{"formula": "TiRe3S4Se4", "sg": "P3m1", "xc": "optB88-vdW", "DOS near E_F (about ±0.4 eV) [states/eV per atom]": 0.750}
{"formula": "WCr10", "sg": "C2/m", "case": "-0.5% biaxial strain in the (010) plane", "xc": "r2SCAN meta-GGA", "DOS near E_F (about ±0.4 eV) [states/eV per atom]": 0.658, "strain energy per atom [meV atom⁻¹]": 1.108, "⟨σ_∥⟩ (tension positive) [GPa]": -3.068}
{"formula": "Zr4Ir4Si3Ge", "sg": "Pm", "case": "-1.5% [100] uniaxial strain", "xc": "HISS", "remark": "doubtful: the cells may be in different spin or electronic states, so their differences needn't come from the stated change", "DOS near E_F (about ±0.4 eV) [states/eV per atom]": 0.365, "strain energy per atom [meV atom⁻¹]": 3.402, "uniaxial stress (tension positive) [GPa]": -4.735}
{"formula": "Ti3Te4", "sg": "P63/m", "xc": "HSEsol", "DOS near E_F (about ±0.4 eV) [states/eV per atom]": 0.412}
{"formula": "Hf4Fe4Cu2Rh2AlIn3", "sg": "Fmm2", "case": "+1% isotropic strain within the (001) plane", "xc": "DFT (PBEsol)", "DOS near E_F (about ±0.4 eV) [states/eV per atom]": 0.660, "spin polarization near the Fermi level [%]": 4.40, "strain energy per atom [meV atom⁻¹]": 1.761, "⟨σ_∥⟩ (tension positive) [GPa]": 1.123}
{"formula": "Nb4Mo2Si3Ge", "sg": "Amm2", "xc": "HISS", "DOS near E_F (about ±0.4 eV) [states/eV per atom]": 0.444}
{"formula": "HfZr5C3N3", "sg": "Cm", "xc": "DFT (PBEsol)", "DOS near E_F (about ±0.4 eV) [states/eV per atom]": 0.303}
{"formula": "Ta6FeC3S6", "sg": "C2/m", "xc": "DFT (PBEsol)", "DOS near E_F (about ±0.4 eV) [states/eV per atom]": 0.346}
{"formula": "V2Mo2O7 (vanadium molybdenum oxide)", "sg": "C2/m", "xc": "r2SCAN meta-GGA", "DOS near E_F (about ±0.4 eV) [states/eV per atom]": 0.282, "spin polarization near the Fermi level [%]": 67.12, "maximum atom-resolved spin moment [Bohr magnetons]": 1.884}
{"formula": "ZrPd6Ga", "sg": "Amm2", "case": "+1.5% biaxial strain in the (001) plane, other dimensions held", "xc": "HSE06 hybrid DFT", "DOS near E_F (about ±0.4 eV) [states/eV per atom]": 0.216}
{"formula": "intermetallic TaNb2Ni2Al7", "sg": "Cm", "case": "+1.5% [010] uniaxial strain", "xc": "BEEF-vdW", "DOS near E_F (about ±0.4 eV) [states/eV per atom]": 0.634, "strain energy per atom [meV atom⁻¹]": 2.434, "uniaxial stress (tension positive) [GPa]": 3.511}
{"formula": "intermetallic WNi3", "sg": "Pmmn", "xc": "DFT (PBEsol)", "DOS near E_F (about ±0.4 eV) [states/eV per atom]": 0.685, "Voigt–Reuss–Hill shear modulus [GPa]": 108.5, "Young's modulus (Voigt–Reuss–Hill average) [GPa]": 287.7, "ν (Hill average)": 0.326, "longitudinal acoustic velocity (polycrystalline average) [km/s]": 5.683, "polycrystalline transverse sound velocity [km/s]": 2.888}
{"formula": "intermetallic CrNi3", "sg": "I4/mmm", "xc": "DFT-LDA", "DOS near E_F (about ±0.4 eV) [states/eV per atom]": 1.158, "maximum atom-resolved spin moment [Bohr magnetons]": 0.760, "magnetocrystalline anisotropy K per atom (K > 0 for an easy axis) [meV atom⁻¹]": -0.019, "K_MCA (> 0 for an easy axis) [MJ/m³]": -0.292, "orbital moment of the most magnetic element [Bohr magnetons]": 0.006}
{"formula": "intermetallic CoCu4Al7", "sg": "Cmm2", "case": "P = 16 GPa", "xc": "DFT (PBEsol)", "DOS near E_F (about ±0.4 eV) [states/eV per atom]": 0.372}
{"formula": "PbSi7C3Ge5", "sg": "R3m", "xc": "DFT (PBEsol)", "DOS near E_F (about ±0.4 eV) [states/eV per atom]": 0.140}
{"formula": "W2Fe6SiGe3", "sg": "I4mm", "xc": "MVS", "DOS near E_F (about ±0.4 eV) [states/eV per atom]": 0.642}
{"formula": "intermetallic ZrIrCuAl", "sg": "P-43m", "xc": "SCAN", "DOS near E_F (about ±0.4 eV) [states/eV per atom]": 0.530}
{"formula": "La5Nb2O12 (lanthanum niobium oxide)", "sg": "C2/m", "case": "under uniaxial strain of +2.25% in the [100] direction, other dimensions fixed", "xc": "DFT (PBEsol)", "DOS near E_F (about ±0.4 eV) [states/eV per atom]": 0.106, "strain energy per atom [meV atom⁻¹]": 5.436, "uniaxial stress (tension positive) [GPa]": 5.118}
{"formula": "intermetallic Ti6ZnSn", "sg": "P4/mmm", "case": "-2% [001] uniaxial strain", "xc": "DFT-LDA", "DOS near E_F (about ±0.4 eV) [states/eV per atom]": 1.367}
{"formula": "intermetallic CuPd3Au2Sn8", "sg": "Pm", "xc": "r2SCAN meta-GGA", "DOS near E_F (about ±0.4 eV) [states/eV per atom]": 0.340}
{"formula": "La2Pd2ZnCd", "sg": "P-3m1", "xc": "r2SCAN meta-GGA", "DOS near E_F (about ±0.4 eV) [states/eV per atom]": 0.703}
{"formula": "In5GaAl2Sb8 (indium gallium aluminum antimonide)", "sg": "Cm", "case": "+3% isotropic strain within the (001) plane", "xc": "TPSS", "DOS near E_F (about ±0.4 eV) [states/eV per atom]": 0.399}
{"formula": "BiSb3S3", "sg": "R-3m", "case": "+1% isotropic strain within the (0001) plane", "xc": "rVV10", "DOS near E_F (about ±0.4 eV) [states/eV per atom]": 0.125, "strain energy per atom [meV atom⁻¹]": 1.485, "⟨σ_∥⟩ (tension positive) [GPa]": 0.828}
{"formula": "VFeNi4", "sg": "Cmmm", "case": "on the lattice of VFePd4", "xc": "MGGAC", "DOS near E_F (about ±0.4 eV) [states/eV per atom]": 1.093, "spin polarization near the Fermi level [%]": 9.31, "maximum atom-resolved spin moment [Bohr magnetons]": 3.333}
{"formula": "intermetallic Sr2PtAuGa12", "sg": "I4/mmm", "case": "+3% isotropic strain within the (100) plane", "xc": "HISS", "DOS near E_F (about ±0.4 eV) [states/eV per atom]": 0.238, "strain energy per atom [meV atom⁻¹]": 13.27, "⟨σ_∥⟩ (tension positive) [GPa]": 3.482}
{"formula": "Al3B5N5Sb3", "sg": "P3m1", "xc": "r2SCAN+rVV10", "DOS near E_F (about ±0.4 eV) [states/eV per atom]": 0.330}
{"formula": "Hf2WTiO8", "sg": "C222", "xc": "r2SCAN meta-GGA", "DOS near E_F (about ±0.4 eV) [states/eV per atom]": 0.276, "spin polarization near the Fermi level [%]": 84.37, "maximum atom-resolved spin moment [Bohr magnetons]": 1.280}
{"formula": "Mo4Cr3WMn4In4", "sg": "P-43m", "xc": "r2SCAN meta-GGA", "remark": "doubtful", "DOS near E_F (about ±0.4 eV) [states/eV per atom]": 0.586, "spin polarization near the Fermi level [%]": 12.31, "maximum atom-resolved spin moment [Bohr magnetons]": 3.766}
{"formula": "intermetallic Ti4Ru2NiAl9", "sg": "P4mm", "case": "+1% [001] uniaxial strain", "xc": "HSE06 hybrid DFT", "DOS near E_F (about ±0.4 eV) [states/eV per atom]": 0.490, "strain energy per atom [meV atom⁻¹]": 0.600, "uniaxial stress (tension positive) [GPa]": 1.353}
{"formula": "intermetallic VAu2", "sg": "Cmcm", "case": "+1.2% isotropic strain within the (010) plane", "xc": "HSE06 hybrid DFT", "DOS near E_F (about ±0.4 eV) [states/eV per atom]": 0.333}
{"formula": "intermetallic V2CrCo9", "sg": "P4/mmm", "xc": "DFT-LDA", "DOS near E_F (about ±0.4 eV) [states/eV per atom]": 1.112}
{"formula": "Hf5SSe5Te4", "sg": "P3m1", "xc": "r2SCAN meta-GGA", "DOS near E_F (about ±0.4 eV) [states/eV per atom]": 0.201}